R-3m CuGaO2(01-12) on F-43m TaRuSb(110) by r²SCAN+rVV10 with HSE06 band edges -> band offset VBM(film) − VBM(substrate) -1.29 eV, band offset CBM(film) − CBM(substrate) -0.10 eV
HfZrO4(101) [P-1] [baddeleyite (-101)]/Ag2BaS2(10-11) [P-3m1] by r²SCAN+rVV10 with HSE06 band edges -> band offset VBM(film) − VBM(substrate) -1.73 eV, band offset CBM(film) − CBM(substrate) 1.65 eV
Rb2Se3(110) [Cmc2_1]/YOF(0001) [R-3m] by r²SCAN+rVV10 with HSE06 band edges -> band offset VBM(film) − VBM(substrate) 2.91 eV, band offset CBM(film) − CBM(substrate) -2.20 eV
P-3m1 Ge2Sb2Te5(0001) on P-3m1 MgI2(0001) by r²SCAN+rVV10 with HSE06 band edges -> band offset VBM(film) − VBM(substrate) 2.24 eV, band offset CBM(film) − CBM(substrate) -1.57 eV
LiC(101) [Immm]/Ge(110) [Fd-3m] by r²SCAN+rVV10 with HSE06 band edges -> band offset VBM(film) − VBM(substrate) -2.93 eV, band offset CBM(film) − CBM(substrate) 1.04 eV
CdSnP2(100) [I-42d]/AlGaAs2(001) [P-4m2] [zincblende (100)], lattice match 4 by HSE06 (remark: not checked against measurements) -> band offset VBM(film) − VBM(substrate) -0.18 eV, band offset CBM(film) − CBM(substrate) -0.74 eV
Sc4C3(110) [I-43d]/Li2Se(110) [Fm-3m] by r²SCAN+rVV10 with HSE06 band edges -> band offset VBM(film) − VBM(substrate) 2.90 eV, band offset CBM(film) − CBM(substrate) 0.20 eV
SmSI(0001) [R-3m]/P(010) [Cmce] by r²SCAN+rVV10 with HSE06 band edges (remark: 4f levels left out) -> band offset VBM(film) − VBM(substrate) -2.10 eV, band offset CBM(film) − CBM(substrate) 0.69 eV